Calculated properties

## orthorhombic Mg$_{2}$CdZn$_{2}$Se$_{5}$ [Imm2, no. 44], (0 1 0) surface
DFT-r2SCAN results
surface energy: 0.41 J/m²

## BaTm2Te4 [Pnma], (100) surface
DFT-r2SCAN results
remark: 4f levels left out
ionization energy: 4.47 eV

## monoclinic La$_{3}$TaReO$_{10}$ [Cm, no. 8], neutral O vacancy defect, μ_O at the O-rich limit
DFT-r2SCAN results
formation energy: 3.14 eV

## B2 TiRu [Pm-3m], (110) surface
RPA, on RPBE's structures results
adsorption energy of CO in the RPA: -1.81 eV

## Zr4GaC2 [P63/mmc], (10-10) surface
DFT-r2SCAN results
work function: 3.18 eV

## rhombohedral HgInPTe [R3m, no. 160]
r2SCAN+rVV10 results
volume: 29.6 Å³ per atom

## monoclinic Ga$_{4}$TiO$_{8}$ [C2/m, no. 12]
DD-r2SCANH with spin-orbit coupling results
calculated band gap: 5.29 eV

## AgScS2 [R3m], (11-20) surface
DFT-r2SCAN results
adsorption energy of whole H2 in r2SCAN: -0.15 eV

## monoclinic Ga$_{3}$AsTe$_{2}$Se [Cm, no. 8]
r2SCAN+rVV10 results
formation energy: -0.46 eV per atom

## monoclinic Bi$_{11}$NiF$_{36}$ [C2, no. 5]
DFT-PBEsol results
magnetic moment: 0.00 μB per atom

## Ba2Cu2Al [R-3m], (0001) surface
DFT-r2SCAN results
adsorption energy of whole H2 in r2SCAN: -0.07 eV

## rhombohedral Mg$_{3}$Al$_{2}$Se$_{6}$ [R3, no. 146], (11$\bar{2}$0) surface
r2SCAN+rVV10 results
surface energy: 0.54 J/m²